HSE06 gives NaCa2ReN4 [Pmn21] a calculated bandgap energy of 3.9 eV.